Benchmark for Ba2HoCu4O8 (Cmmm)

Density: calculated: DFT (r2SCAN) 6.81 g/cm³ | lab: 6.7 g/cm³